Simulation summary

compound & functional & r(N–H) within the adsorbate [Å] & longest intra-adsorbate Mo-O bond length [Å] \\
\hline
MoO$_{2}$(NH$_{2}$)Br adsorbed on the Mo/N-terminated (001) surface of β-Mo$_{2}$N & rev-vdW-DF2 & 1.02 & 1.86 \\